crystal & space group & method & result \\
\hline
Na2HPO3·5H2O & Pmn2_1 & r2SCAN+rVV10 & mean Bader charge on sodium atoms 0.89 e; mean Bader charge on hydrogen atoms 0.51 e; mean Bader charge on phosphorus atoms 3.66 e; mean Bader charge on oxygen atoms -1.38 e \\
PaHgNaCl6 & P-31c & r2SCAN+rVV10 & mean Bader charge on sodium atoms 0.88 e; mean Bader charge on mercury atoms 0.07 e; mean Bader charge on protactinium atoms 2.66 e; mean Bader charge on chlorine atoms -0.60 e \\